formula & system & theory & remark & shortest Ag-Rh distance [Å] & Bader charge of the Ag solute [e] & expansion normal to the boundary, relative to the clean one [Å] \\
\hline
Ag-doped Σ7 (321)[-111] symmetric tilt grain boundary of fcc Rh & occupying Rh lattice sites, 3.7 solutes per nm² & r²SCAN & the solute changed the boundary's structure & 2.73 & 0.11 & 0.19 \\